First-principles data

## NaAgF2 (C2/m)
r2SCAN+D4 results
electron band mass: 0.98 m₀